Simulation summary

Task: estimate the HSE06 result for tetragonal Pd4 Sb4 Zr3 [I-42m].
Answer: ΔHf -0.96 eV/atom